Calculated properties

We ran HISS on oxygen interstitial in low-density a-InGaZnO4 with a density of 5.24 g cm⁻³ (site with a peroxo group for q = 0, binding Ga (1.86 Å) and In (2.18 Å) through one O, Zn (2.02 Å) and In (2.18 Å) through the other) (remark: a learned potential made the glass; not checked against measurements, and a related check on crystals missed; one site in one model) and found that its trap depth E_c − E_t (0/2-) is 1.23 eV and its trap level E_t − E_v (0/2-) is 2.12 eV.

We ran rev-vdW-DF2 on r2SCAN+rVV10 geometries on single Cs adatom on freestanding single-layer h-BN with an N-centred tetravacancy (central N and its three neighbours removed) (remark: the same calculation in r2SCAN+rVV10 missed its lab check) and found that its depth of the deepest binding site below the free-atom energy (positive if bound) is 3.69 eV, its energy at the penetration transition state, referenced to the free atom is -1.99 eV, its energy relative to an adatom on the pristine sheet at its deepest site is -3.39 eV and its saddle-point energy for permeation through the sheet, relative to an adatom on the pristine sheet is -1.69 eV.